DFT results

Q: What does harmonic transition-state theory on RPBE//rev-vdW-DF2 give for CH₃CH₂I* dissociation to CH₃CHI* + H* at the (110) surface of molybdenum (remark: the path may rise further; only an estimate, as no saddle converged; a reactant or product has no intact minimum; further bonds break past the saddle)?
A: The 200 °C forward rate constant, log10(k/s⁻¹) is 5.2, the 300 °C forward rate constant, log10(k/s⁻¹) is 6.3, the 400 °C forward rate constant, log10(k/s⁻¹) is 7.0 and the log₁₀ of the surface reaction probability per collision from the gas phase at 300 °C is -5.3.

Q: What does HSE06 ΔSCF on r2SCAN+rVV10 geometries give for a surface N atom (bonded to N and Si; 0.6 Å above the adsorbate-free surface's top heavy atom) beside reacted O3 (split into O (on Si) and O2 (on N and Si)) on bare β-Si₃N₄ (0001) surface (adsorbed at a surface density of 0.67 × 10¹⁴ per cm²) (remark: its lab check passed, but had no case like this; the surface is metastable, as it has a lower form; other products may be lower; less sure, as electrons probably drifted into a level that the hole pulls down)?
A: The N 1s binding energy (referenced to the vacuum level of the adsorbate-free surface, calibrated to one measured line) is 403.93 eV and the ΔEB(N 1s) relative to the substrate line is 1.27 eV.